Calculated properties

At the HSE06 hybrid DFT level, a (112̄0)-oriented Sr₂MgZn surface [R3m, rhombohedral] (7.1 Å thin film) shows a calculated band gap of 0.0 eV.
According to DFT-LDA, a neutral oxygen vacancy defect (Vac_{O}) in La₅B₂N₄O₂ [P1̄, triclinic] (26 atoms per supercell, pure elements as reference) (remark: doubtful: it includes the strain energy of another functional's geometry) has an energy of formation of 6.5 eV.
At the MACE-MPA-0 (machine-learned potential) level, Ga substituting for Tl (10-fold site) in Sr5Tl3 [Fmmm] (1 in 12) shows a substitution energy E_sub of 0.3 eV.
According to r2SCAN meta-GGA, an indium dopant on a gallium site (In_{Ga}) (site 1 of 4) in Ga₂AlNP₂ [Cm, monoclinic] (sublattice concentration 1/12) has a substitution energy E_sub of 0.2 eV.
At the SG4 level, B20 NiSi [P213] shows a DOS near E_F (about ±0.4 eV) of 0.359 states/eV per atom.
According to PBEsol+DMFT, MoCrC₂ [P3̄m1, trigonal] has a largest screened d-shell local moment in the paramagnetic phase of 0.305 μ_B and a largest unscreened (instantaneous) d-shell local moment of 1.919 μ_B.
At the r2SCAN+D3(BJ)-ATM+SOC level, a neutral strontium vacancy defect (Vac_{Sr}) (next to 4 Cu and 10 Sn) in Sr₃Cu₂Sn₇ [P2/m, monoclinic] (24 atoms per supercell, pure elements as reference) (remark: doubtful: it includes the strain energy of another functional's geometry) shows an energy of formation of 3.2 eV.
At the MACE-MPA-0 (machine-learned potential) level, Ta₃W₄Mo₂ [P3̄m1, trigonal] shows an enthalpy of formation of -0.1 eV atom⁻¹.
According to r2SCAN meta-GGA, a (100)-oriented V₈Au surface [I4/mmm, tetragonal] (4.4 Å thin film) has a surface formation energy of 3.0 J/m2.
According to DFT (PBEsol), Y₃ScIr₄ [P4/mmm, tetragonal] has a frequency of the lowest Γ-point optical mode (negative values denote imaginary frequencies) of 53.83 1/cm.
At the DFT (PBEsol) level, a rhodium dopant on a molybdenum site (Rh_{Mo}) in D019 MoCo₃ (sublattice concentration 1/6) shows a substitution energy E_sub of 1.2 eV.
At the DFT (PBEsol) level, an iridium dopant on a platinum site (Ir_{Pt}) in MnFe₅PtPd [Amm2, orthorhombic] (sublattice concentration 1/4) shows a substitution energy E_sub of 0.3 eV.
At the r2SCAN meta-GGA level, PbGe₃STe₃ [Cm, monoclinic] (remark: doubtful: it relaxed to a cell whose proportions differ from the given one's by over 8%) shows a harmonic mean of the directional hole effective masses of 0.292 m₀.
According to PET-OMat-S (machine-learned potential), MgZr₃Co₂ [P4/mmm, tetragonal] has a C44 of 29.27 GPa, a Hill-averaged Poisson ratio of 0.363, a longitudinal wave velocity of the polycrystalline aggregate of 4.360 km s⁻¹, a transverse elastic wave velocity in the polycrystal of 2.024 km s⁻¹ and a Debye temperature from elastic constants of 257.2 K.
At the HSE06 hybrid DFT level, a selenium dopant on an antimony site (Se_{Sb}) (site 1 of 4) in In₃AlAs₂Sb₂ [Cm, monoclinic] (sublattice concentration 1/8) shows a calculated maximum gap around the Fermi energy of 0.230 eV and a calculated highest occupied to lowest unoccupied eigenvalue gap of 0.000 eV.
According to DFT (PBEsol), Ti₃MoRh₂ [P4/mmm, tetragonal] has a frequency of the lowest Γ-point optical mode (negative values denote imaginary frequencies) of 89.72 1/cm.
According to PBEsol+DMFT, a (100)-oriented MgNi₂P₂ surface [I4/mmm, tetragonal] (7.6 Å thin film) has a largest screened d-shell local moment in the paramagnetic phase of 0.058 μ_B, a largest unscreened (instantaneous) d-shell local moment of 0.961 μ_B and a mass enhancement m*/m of 1.194.
At the rev-vdW-DF2 level, a neutral Y-on-Ge antisite (site 2 of 3) in Y2Cu3GaGe4 [P-4m2] (30-atom cell) shows a DOS near E_F (about ±0.4 eV) of 0.363 states/eV per atom.
According to optPBE-vdW, a vanadium dopant on a mercury site in beta-HgS (sublattice concentration 1/27) (remark: doubtful: the moment doesn't fit the electron count, so bands are partly filled on this k-mesh) has a total magnetization of the cell of 2.25 μ_B and a max. atomic spin moment m_s of 1.792 μ_B.
According to HSE06 hybrid DFT, an aluminum dopant on a tin site (Al_{Sn}) (next to 3 Si and 1 Sn) in Sn₃Ge₂Si₇ [Cm, monoclinic] (11.1% Al doping) has a DOS near E_F (about ±0.4 eV) of 0.042 states/eV per atom.
According to SCAN+rVV10, delafossite CuInO₂ has a calculated maximum gap around the Fermi energy of 0.651 eV and a calculated highest occupied to lowest unoccupied eigenvalue gap of 0.651 eV.
At the MACE-MPA-0 (machine-learned potential) level, YNi2Cu4 [I4/mmm] shows an enthalpy of formation of -0.2 eV atom⁻¹.
At the DFT (PBEsol) level, V₂MoMn [Fm3̄m, cubic] shows a DOS near E_F (about ±0.4 eV) of 0.626 states/eV per atom.
At the BEEF-vdW level, a (111)-oriented MnIr₃ surface [Pm3̄m, cubic] (8.7 Å thin film) shows a magnetic moment of 0.7 μB/atom.